First-principles data

At the HISS level, a Si dangling bond (backed by two Ge and one Si) with added S near the interface of HfO2/SiO2 on Si0.75Ge0.25(001) strained to Si (0.6 Å into the Si0.75Ge0.25 from interface 4, lower (001) face of Si0.75Ge0.25 against SiO2) (remark: one site in one model; a metastable level in HSE06; a lower structure may be missing; the passivant also bonds to other atoms; the same calculation in HSE06 missed its lab check) shows a (+1/0) charge transition level above the VBM of Si0.75Ge0.25 of 0.36 eV.
At the DFT-HSE06 level, a Ge•(Si₂Ge) dangling bond near the relaxed Si0.75Ge0.25(001)/SiO2 boundary (Si0.75Ge0.25 side of interface 1, d = 0.9 Å) (remark: one site in one model; one charge is only metastable; this method failed its lab check on Si and SiC) shows a (+1/0) charge transition level above the VBM of Si0.75Ge0.25 of -0.27 eV, an energy from the +1/0 defect transition level up to the Si0.75Ge0.25 CBM of 1.28 eV, an E_t − E_v (+1/0), a-SiO2 of 3.89 eV and a (+1/0) charge transition level below the CBM of amorphous SiO2 of 3.58 eV.